Computed values

α-cristobalite SiO$_{2}$(101) surface with 4.9 single silanol groups/nm², reaction O-Sn(NMe2)3* + H2O2 → O-Sn(NMe2)2(OOH)* + HNMe2 (co-reactant's ligand exchange; following O-H* + Sn(NMe2)4 → O-Sn(NMe2)3* + HNMe2; the grafted Sn is bonded to one O of the surface), 1.63 nm² cell; HSE06-D3(BJ)//r2SCAN+rVV10 with a ωB97M-V cluster correction (remark: r2SCAN+rVV10 missed its lab check on barriers); activation barrier (from the adsorbed state): 0.28 eV; transition-state energy (relative to the separated reactants): -0.55 eV; reverse barrier (from the adsorbed products): 0.45 eV; overall barrier (largest rise from any state to a later one, desorption included): 0.77 eV
beta-gallium oxide, Ca-Ga pair (Ca$_{\mathrm{Ga}}$–Ga$_{\mathrm{i}}$), charge +1, spin 1/2, on the Ga site with 6 O at a mean 2.00 Å, about C1 symmetry, nucleus: O with 3 Ga at 1.82 to 1.84 Å, 1.82 Å from the atom with the most spin; r2SCAN on HSE06 geometries (remark: this charge is never the stable one); quadrupole coupling eQVzz/h of ¹⁷O: 6.05 MHz; net spin on the atom (in its Voronoi cell): 0.054 electrons
Cl-passivated Si(001)-2×1, band of the symmetric Si-Cl stretch of Cl bonded to Si (mixed with the Si-Si stretch of Si bonded to three Cl and Si; motion of the slab's own bonds; one mode per cell) at the reacting site after the step SiCl2(g) + Cl* → SiCl3* (at a surface Si atom), 2.4 nm² cell; rev-vdW-DF2 (remark: the product may have lower forms; less sure, as it couples to atoms that were held); harmonic wavenumber: 381 cm-1
In$_{2}$O$_{3}$ (amorphous), O atom (bonded to 4 In; 3.48 Å from the defect) at interstitial H (charge -1; as a hydroxyl; nearest metals In at 2.5 Å, In at 2.7 Å, In at 2.9 Å, In at 2.9 Å and In at 3.1 Å); LAK on r2SCAN geometries (remark: such values missed their lab check; a learned potential made the glass; the structure isn't a minimum in HSE06; it may ionize in a larger cell; metals trap two of the electrons, and in HSE06 such forms are almost never as stable as charge +1); quadrupole coupling C_Q of ¹⁷O: 2.66 MHz
reactant complex of the gas-phase ligand exchange Mo(N(CH3)2)4 + SiH2I2 → Mo(N(CH3)2)3I + SiH2IN(CH3)2, singlet; ωB97X-D3(BJ) (ωB97X-V for some structures); entropy at 298 K and 1 bar relative to the separated reactants: -201.8 J/(mol K)
Si_Mg-doped MgZnO$_{2}$ (Pmc21) at 12.5% site fraction, 2.6×10²¹ Si/cm³, ordered alloy, periodic array of neutral dopants, at the undoped r2SCAN lattice, no spin-orbit coupling; TASK on r2SCAN geometries (remark: the same calculation in HSE06 missed its lab check); computed change in the band gap on doping (between the host-like band edges): -0.397 eV
amorphous phase of Nb$_{2}$O$_{5}$, reaction Nb-O + CH3OH → Nb-OCH3 + H-O of one molecule with one Nb-O bond, at one 1.8 Å bond picked for a low product, with the attacked Nb bonded to 5 O, and the leaving O to 2 Nb at an angle of 142° to the bond; r2SCAN on r2SCAN+rVV10 geometries (remark: barely checked against measurements; a learned potential made the glass; other bonds change too; probably about 0.2 eV too low, to judge by coupled cluster on molecules; the search is unsure in glasses with a metal; the attacked bond doesn't fully break); transition-state energy (relative to the free gas and the empty glass): 0.87 eV; activation barrier (from the molecule's lowest state beside the bond): 0.91 eV
initially unpassivated 4H-SiC(11$\bar{2}$0) with 1.9 nm⁻² adsorbed Br, 1.07 nm² cell; HSE06//r2SCAN+rVV10 (remark: r2SCAN+rVV10 missed its lab check on level shifts); highest occupied level of the slab's upper half (relative to vacuum): -5.98 eV; lowest unoccupied level of the slab's upper half (relative to vacuum): -4.41 eV
clean GaAs(110), reaction Ga(CH3)3(g) → Ga(CH3)2* + CH3* (dissociative adsorption; Ga(CH3)2 goes to the Bi atom and CH3 to the Ga atom) at two bonded surface atoms (bare Ga and bare Bi), 1.35 nm² cell; RPBE//r2SCAN+rVV10 (remark: not checked against measurements); adsorption energy before reaction (negative if bound): 0.60 eV; reaction energy (from the separated reactants to the product): 0.01 eV
cubic germanium in Fd$\bar{3}$m, substitutional Pb on the Ge site at a perfect screw dislocation, Burgers vector 1/2⟨110⟩, line along ⟨110⟩, core structure: glide set, reconstructed with a double period, one defect per 16.1 Å of line; dielectric-dependent r2SCAN hybrid on r2SCAN geometries (remark: the same calculation in r2SCAN missed its lab check in Si; the clean core has a lower form, which was corrected for; an electronic state is unsure); binding energy to the dislocation (positive if they attract, charge 0): 0.34 eV
cerium-doped P6₃mc ZnO with 2.08% substitution on the zinc sublattice (8.8×10²⁰ dopant atoms/cm³), periodic array of neutral dopants, at the undoped r2SCAN lattice, site symmetry m, no spin-orbit coupling; r²SCAN (remark: not checked against measurements; another form is close in energy, and other methods may prefer it; the relaxation didn't fully converge); mean energy of the second-lowest majority-spin Ce f level in the conduction band (above the valence band edge): 3.28 eV; bottom of the second-lowest majority-spin Ce f level in the conduction band (above the valence band edge): 3.06 eV; top of the second-lowest majority-spin Ce f level in the conduction band (above the valence band edge): 3.47 eV; filling of the second-lowest majority-spin Ce f level in the conduction band: 0.0 %; share on Ce of the second-lowest majority-spin Ce f level in the conduction band: 81 %
HZO in Pc, substitutional F on the O site (F$_{\mathrm{O}}$), polar orthorhombic phase, Hf and Zr in alternate (001) planes, charge -1, at a 3-fold site of O, C1 symmetry; HSE06 at r2SCAN's lattice; mean distance from F to 2 Zr neighbours (for the defect's F): 2.236 Å
In-Ga-O in the amorphous phase (In:Ga at. ratio 1:1), Ga atom (bonded to 5 O at 1.87 to 2.05 Å), defect-free, quenched sample 6; r²SCAN (remark: such values missed their lab check; a learned potential made the glass); quadrupole coupling C_Q of ⁷¹Ga: 17.4 MHz; field-gradient asymmetry η: 0.58
In-Zn-O in the amorphous phase (In:Zn at. ratio 1:3), In atom (bonded to 6 O; 3.95 Å from the defect) at interstitial H (charge -1; as H on metal; nearest metals Zn at 1.6 Å, Zn at 1.7 Å, Zn at 2.0 Å, Zn at 2.6 Å and Zn at 3.4 Å); LAK on r2SCAN geometries (remark: such values missed their lab check, which had only other elements; a learned potential made the glass; usually not the lowest form at this charge); quadrupole coupling C_Q of ¹¹⁵In: -162 MHz
monoclinic HfO2 in P21/c, N on O's site next to Sn on Hf's site, charge +2, spin 1/2, on the O site with 3 Hf at a mean 2.08 Å, about C1 symmetry, nucleus: Hf with 6 O at 2.05 to 2.23 Å and 1 N at 2.24 Å, 2.24 Å from the atom with the most spin; HSE06 (remark: the isotropic part lacks core polarization); principal ¹⁷⁷Hf hyperfine value (smallest in size): -14.3 MHz; principal ¹⁷⁷Hf hyperfine value (middle in size): -15.0 MHz; principal ¹⁷⁷Hf hyperfine value (largest in size): -17.2 MHz
Rh(acac)(cod) adsorbed on Rh(211) precovered with 5.6 Al per nm², 1.78 nm² cell, acac: acetylacetonate, cod: 1,5-cyclooctadiene; rev-vdW-DF2 (remark: this method missed its lab check on clean surfaces; it may split as it lands; the clean surface was searched harder than the layer); change in adsorption energy from the clean surface (positive if weaker): 0.30 eV